First-principles data

crystal	symmetry	case	functional	result
TlBaCaY(C2O4)4·8H2O	I-4	-	r2SCAN+rVV10	bulk modulus 30 GPa
Hf3N4	R-3m	-	r²SCAN	ΔEf -1.79 eV/atom
Br1 Cl1 F4 Rb2 Te1	P-1	-	HSE	computed Eg 4.76 eV
Ge1 Hf2 In1 Te2	P6_3/mmc	-	r2SCAN+rVV10	mass density 8.73 g/cm3; energy relative to competing phases 39 meV/atom; cohesive energy Ec 4.88 eV/atom; density of states at the Fermi energy 0.29 per eV per atom
Mo3 Sc2 Si4	Pnma	-	r²SCAN	mass density 5.82 g/cm3; energy relative to competing phases -74 meV/atom; cohesive energy Ec 5.59 eV/atom; density of states at the Fermi energy 0.26 per eV per atom
(010) Cu3 Mn2 O6 Ta1 surface	C2/m	slab: large	the study of adsorption in HSE06 (starting from r2SCAN's structures)	E_ads of CO (HSE06) -0.23 eV
Bi1 C3 Cu1 Nb4	P3m1	-	r²SCAN	atomic volume 14.2 Å3/atom
ilmenite KSbO3	-	-	r2SCAN+rVV10	bulk modulus 82 GPa